Computed values

Calculations on CaYB₁₂ (space group P4/mmm, tetragonal) with DFT (r2SCAN) yield a bulk modulus of 168 GPa.